According to r²SCAN molecular dynamics, one impact of a neutral 25 eV Ar atom on initially bare monoclinic HfO2(-111), after adding 10.7 HF per nm² (incident along the normal, on a line that passes 1.26 Å from H 0.3 Å below the top and 1.79 Å from F 0.2 Å below the top, slab at 0 K) (remark: not checked against measurements; the total energy wasn't well conserved; one trajectory, not a mean) has a KE of reflected Ar of 3.08 eV, an E_out/E_in for reflected Ar of 12.3 %, a kinetic energy of the H2O ejected from the front of 0.38 eV, a rotational and vibrational kinetic energy of the H2O ejected from the front (as it comes clear) of 0.17 eV, a kinetic energy of the HF ejected from the front of 0.74 eV and a rotational and vibrational kinetic energy of the HF ejected from the front (as it comes clear) of 0.13 eV.
At the r²SCAN molecular dynamics level, one impact of a neutral 35 eV Ar atom on molybdenum (110) with 0.5 monolayer of adsorbed oxygen in threefold hollow sites, forming a (2×1) superstructure (incident along the normal, aimed at a point 0.1 Å from the middle of the widest gap between the top atoms, on a line that passes 1.57 Å from Mo 0.1 Å below the top and 1.60 Å from Mo 0.1 Å below the top, slab at 0 K) (remark: not checked against measurements; one trajectory, not a mean) shows a KE of reflected Ar of 4.68 eV, an E_out/E_in for reflected Ar of 13.4 %, an outgoing angle of the reflected argon atom with respect to the surface normal of 11 degrees and an angular deflection of the scattered argon from its initial direction of 169 degrees.
At the RPBE molecular dynamics level, one impact of a neutral 25 eV Ar atom on bare TiN(100) (incident along the normal, aimed at a point 0.1 Å from the middle of the widest gap between the top atoms, on a line that passes 1.40 Å from N at the top and 1.58 Å from N at the top, slab at 0 K) (remark: not checked against measurements; one trajectory, not a mean) shows a KE of reflected Ar of 4.42 eV and an E_out/E_in for reflected Ar of 17.7 %.
According to RPBE molecular dynamics, one impact of a neutral 50 eV Ar atom on initially bare Cu(111), after adding 9.1 Cl per nm² (incident along the normal, aimed at a point 0.1 Å from the highest Cu atom, on a line that passes 1.83 Å from Cl 1.6 Å above the top and 1.97 Å from Cl 1.6 Å above the top, slab at 0 K) (remark: not checked against measurements; one trajectory, not a mean) has a KE of reflected Ar of 2.16 eV and an E_out/E_in for reflected Ar of 4.3 %.
At the r²SCAN molecular dynamics level, one impact of a neutral 25 eV Ar atom on α-quartz SiO2(0001) with 9.7 geminal silanols per nm² after substituting Cl for 9.7 OH per nm² (incident along the normal, aimed at a point 0.1 Å from the highest Si atom, on a line that passes 1.31 Å from Cl 1.5 Å above the top and 0.10 Å from Si at the top, slab at 0 K) (remark: not checked against measurements; one trajectory, not a mean) shows a KE of reflected Ar of 2.80 eV, an E_out/E_in for reflected Ar of 11.2 %, an outgoing angle of the reflected argon atom with respect to the surface normal of 30 degrees and an angular deflection of the scattered argon from its initial direction of 150 degrees.
At the r²SCAN molecular dynamics level, one impact of a neutral 25 eV Ar atom on two-dimensional WSe2 monolayer (incident along the normal, on a line that passes 1.12 Å from Se at the top and 1.16 Å from W 1.7 Å below the top, slab at 0 K) (remark: not checked against measurements; one trajectory, not a mean) shows a KE of reflected Ar of 6.18 eV, an E_out/E_in for reflected Ar of 24.7 %, an outgoing angle of the reflected argon atom with respect to the surface normal of 15 degrees and an angular deflection of the scattered argon from its initial direction of 165 degrees.